Computed values

TiN (Fm-3m), cleavage through a sheet of Mo on Ti sites in the (100) plane, 2.79 Mo per nm² or 1 per 4 primitive cells of the plane, neutral cell, cut between atomic planes 2.12 Å apart, with Ti and N outermost on both sides; r²SCAN; cleavage stress σ at an opening of 2.2 Å (unrelaxed): 2.70 GPa
Cu (Fm-3m), cleavage along a (111) plane doped with Bi at Cu sites, 6.03 Bi per nm² or 1 per 3 primitive cells of the plane, neutral cell, cut between atomic planes 2.06 Å apart; r²SCAN (remark: the guests by themselves already part the crystal); cleavage stress σ at an opening of 2.2 Å (unrelaxed): 1.66 GPa